Q: What does harmonic transition-state theory on optB88-vdW//rev-vdW-DF2 give for the reaction cyclo[C(CHCH3)CHCHCHCHCH]* → cyclo[C(CHCH2)CHCHCHCHCH]* + H* on Ru(0001) precovered with 2.0 CN per nm² (1.02 nm² cell) (remark: the same calculation in rev-vdW-DF2 missed its lab check on clean surfaces' barriers)?
A: The log₁₀ of the forward rate constant k_f (s⁻¹) at 200 °C is 5.7, the log₁₀ of the forward rate constant k_f (s⁻¹) at 300 °C is 7.0, the log₁₀ of the forward rate constant k_f (s⁻¹) at 400 °C is 7.9 and the base-10 logarithm of the per-site reverse rate constant in s⁻¹ at 300 °C and unit coverages is 4.5.

Q: What does harmonic transition-state theory on optB88-vdW//rev-vdW-DF2 give for the reaction H2* → 2 H* on Rh(111) precovered with 13.9 H per nm² (1.01 nm² cell) (remark: the same calculation in rev-vdW-DF2 missed its lab check on clean surfaces' barriers; the saddle is mainly another motion than the bond's breaking)?
A: The log₁₀ of the forward rate constant k_f (s⁻¹) at 200 °C is 12.7, the log₁₀ of the forward rate constant k_f (s⁻¹) at 300 °C is 12.7, the log₁₀ of the forward rate constant k_f (s⁻¹) at 400 °C is 12.7, the base-10 logarithm of the per-site reverse rate constant in s⁻¹ at 300 °C and unit coverages is 7.4 and the log10 of the probability of reaction per impinging gas molecule at 300 °C, provided the layer does not block it is -0.9.